First-principles data

According to r2SCAN meta-GGA, tetragonal NiPtFe (I4mm) (+1.6% biaxial strain in the (110) plane) has a volume of 13 Å³ per atom.

According to HSE06 hybrid DFT, rhombohedral CoKSe2 (R3m) has a lowest optical phonon at the zone centre (negative if imaginary) of 100.8 cm⁻¹.

According to HSE06 hybrid DFT, hexagonal Pd5Ru (P-62m) has a formation energy of 0.2 eV per atom.

At the DFT (PBEsol) level, cubic WO2 (Fm-3m) shows a density of states within about 0.2 eV of the Fermi level of 1.419 states/eV per atom and a mean Fermi velocity of 2.094 10⁵ m/s.

According to DFT (PBEsol), trigonal Ga3AuSc2 (P3m1) has a density of states within about 0.2 eV of the Fermi level of 0.281 states/eV per atom, a shear modulus (Hill average) of 57.08 GPa, a Young's modulus (Hill average) of 143.3 GPa, an elastic constant C11 of 189.1 GPa, an elastic constant C12 of 92.09 GPa and an elastic constant C13 of 51.51 GPa.

According to r2SCAN meta-GGA, tetragonal ordered In0.6Ga0.4As (I-4m2) has a lowest optical phonon at the zone centre (negative if imaginary) of 46.59 cm⁻¹, a mean lattice thermal conductivity at 300 K of 16.10 W/(m K), a lattice thermal conductivity across the c axis at 300 K of 18.12 W/(m K) and a mean lattice thermal conductivity at 300 K with a single isotope of each element of 16.17 W/(m K).

At the PET-OMat-S (machine-learned potential) level, cubic SnCuZr6 (Pm-3) shows a longitudinal speed of sound in a polycrystal of 4.803 km/s, a transverse speed of sound in a polycrystal of 2.604 km/s and an elastic Debye temperature of 312.1 K.

At the r2SCAN meta-GGA level, BeCdSe2 (Pna21) shows a formation energy of -0.8 eV per atom.